Simulation summary

DFT-LDA run on In4NPSbAs in I-4 finished: E_f = -0.11 eV/atom
DFT (PBEsol) run on Sn2Pb2S3Se in R3m finished: E_f = -0.51 eV/atom
SevenNet-l3i5 (machine-learned potential) run on HfMgAs2 in R-3m finished: E_f = -0.77 eV/atom
r2SCAN meta-GGA run on V2TiBaO8 in C2/m finished: E_f = -2.98 eV/atom
HSE06 hybrid DFT run on GaInNiZr6 in P-6 finished: E_f = -0.38 eV/atom
r²SCAN+D3(BJ)-ATM run on potassium lanthanum sulfide in P63/mmc finished: E_f = -2.27 eV/atom
vdW-DF-cx run on Sr2SCl2 in R-3m finished: E_f = -2.63 eV/atom
DFT (PBEsol) run on V2CuAgO4 in P-6m2 finished: E_f = -1.60 eV/atom
optB88-vdW run on Cs2SrCdCl6 in Fm-3m finished: E_f = -2.19 eV/atom
BEEF-vdW run on CdSiBr6 in R-3 finished: E_f = -0.74 eV/atom
LAK run on Mo2NbSiC4 in P3m1 finished: E_f = 0.09 eV/atom
DFT (PBEsol) run on PbCl2F in I4/mmm finished: E_f = -1.22 eV/atom
PET-OMat-S (machine-learned potential) run on AlB3Sb3As in Cm finished: E_f = 0.31 eV/atom
AM05 run on Pt3Mo in I4/mmm finished: E_f = -0.30 eV/atom
MACE-MPA-0 (machine-learned potential) run on CdAg2GeSe2S2 in P1 finished: E_f = -0.34 eV/atom
r²SCAN+SOC run on Ba2Br5 in Ibam finished: E_f = -2.26 eV/atom
HSE06 hybrid DFT run on PtGeSi in P-62m (remark: doubtful: this method may have relaxed the cell to another structure than the given one) finished: E_f = -0.14 eV/atom
HSE06 hybrid DFT run on Hf4N in Pm-3m finished: E_f = -0.70 eV/atom
r2SCAN meta-GGA run on Ta2GeSi3 in Cm finished: E_f = -0.30 eV/atom
TM run on Sr4Br7Cl in Pm finished: E_f = -2.41 eV/atom
AM05 run on PtCoSi2 in Pmn21 (remark: doubtful: it includes the strain energy of another functional's geometry) finished: E_f = -0.71 eV/atom
PET-MAD-S 1.6+D3(BJ) (machine-learned potential) run on Hg6MgTe7 in R3m finished: E_f = -0.31 eV/atom
PET-OMat-S (machine-learned potential) run on BiCsS2 in R3m finished: E_f = -0.75 eV/atom
PBEsol+D3(BJ) run on ZnMg3Se2Te2 in C2 (remark: doubtful: it includes the strain energy of another functional's geometry) finished: E_f = -0.80 eV/atom